Computed values

LiYSe2 (space group I41/amd) by DFT (PBEsol) -> E$_{form}$ -1.7 eV/atom
Ca$_{2}$Rh$_{3}$Sb (space group No. 166) by r²SCAN+D3(BJ) -> E$_{form}$ -0.7 eV/atom
InGa$_{2}$NAs$_{2}$ (space group No. 44) by PET-MAD-S 1.6 (machine-learned potential) -> E$_{form}$ -0.2 eV/atom
LaNi$_{4}$Ge (space group No. 65) by LAK (remark: doubtful: it includes the strain energy of another functional's geometry) -> E$_{form}$ -0.3 eV/atom
BaRh$_{2}$Sb$_{2}$ (space group No. 139) by hybrid DFT (HSE06) -> E$_{form}$ -0.8 eV/atom
Ti$_{4}$FeS$_{4}$ (space group No. 87) by DFT (PBEsol) -> E$_{form}$ -1.4 eV/atom
SrLuCuS$_{3}$ (space group No. 63) by DFT (r2SCAN) -> E$_{form}$ -1.9 eV/atom
CdY$_{3}$C (space group No. 221) by MACE-MPA-0 (machine-learned potential) -> E$_{form}$ -0.4 eV/atom
MgHfN$_{2}$ (space group No. 156) by hybrid DFT (HSE06) -> E$_{form}$ -1.4 eV/atom
CoNi$_{3}$ (space group No. 166) by DFT (r2SCAN) -> E$_{form}$ 0.0 eV/atom
Al$_{3}$PAsSb (space group No. 8) by PET-OMat-S (machine-learned potential) -> E$_{form}$ -0.4 eV/atom
Fe4RuIrAl6 (space group No. 139) by SevenNet-l3i5 (machine-learned potential) -> E$_{form}$ -0.5 eV/atom
Cd4STe3 (space group I-42m) by PBEsol+D3 -> E$_{form}$ -0.4 eV/atom
MnPt$_{5}$ (space group No. 65) by hybrid DFT (HSE06) -> E$_{form}$ -0.4 eV/atom
NbSi (space group No. 221) by MACE-MPA-0 (machine-learned potential) -> E$_{form}$ -0.2 eV/atom
BeZn3Te4 (space group I-42m) by DFT (LDA) (remark: doubtful: it includes the strain energy of another functional's geometry) -> E$_{form}$ -0.4 eV/atom
Mg4LaGa3 (space group P4/mmm) by hybrid DFT (HSE06) -> E$_{form}$ -0.4 eV/atom
LaCuGe (space group P-6m2) by DFT (PBEsol) -> E$_{form}$ -0.7 eV/atom
In$_{3}$Ga$_{3}$Sb$_{2}$AsP$_{3}$ (space group No. 8) by hybrid DFT (HSE06) -> E$_{form}$ -0.3 eV/atom
Sc$_{2}$InYN$_{4}$ (space group No. 65) by DFT (r2SCAN) -> E$_{form}$ -1.5 eV/atom
antiperovskite Sc$_{3}$InN (space group No. 221) by DFT (PBEsol) -> E$_{form}$ -1.2 eV/atom
Tl$_{2}$FBr (space group No. 166) by DFT (PBEsol) -> E$_{form}$ -1.2 eV/atom
SnGeSb$_{2}$S$_{5}$ (space group No. 160) by DFT (LDA) (remark: doubtful: it includes the strain energy of another functional's geometry) -> E$_{form}$ -0.3 eV/atom
W$_{3}$Mo$_{3}$Al$_{2}$C$_{4}$ (space group No. 164) by DFT (PBEsol) -> E$_{form}$ 0.0 eV/atom